{"formula": "bare monoclinic HfO2(001)", "case": "surface Hf atom (bonded to 4 O, and to N of the adsorbate; 0.8 Å below the adsorbate-free surface's top heavy atom) beside intact adsorbed HfCp(NMe2)3, coverage 0.95 per nm²", "xc": "r2SCAN ΔSCF on r2SCAN+rVV10 geometries", "remark": "its lab check passed, but had no case like this; the surface is metastable, as it has a lower form; partly dissociated, with a bond stretched by over 18%; a bond of the surface opens; less sure for a transition metal in a compound", "Hf 4f7/2 core-level shift excluding final-state screening, relative to the same line of the substrate [eV]": -0.18}